First-principles data

Crystal; Symmetry; Case; Method; Result; experiment
BaLaBiNiO6; I-4; -; r2SCAN+U; magnetic moment per atom 0.00 μB/atom; -
magnesium manganese vanadium telluride (MgMnVTe3); Pmmn; double counting: following, kelvin: 600; PBEsol+DMFT at 600 K; percentage of magnetic-ion-derived states at the poorer edge of the DMFT gap E_g, reported as 0 if E_g is zero or set by a wide band 0.0 %; -
chalcopyrite CuGaTe2; I-42d; -; r2SCAN; ΔE_f -0.34 eV/atom; formation enthalpy -168.2 kJ/mol, or -0.4358 eV/atom
NaBi(BO3)2; R-3c; -; r2SCAN; ΔE_f -1.94 eV/atom; -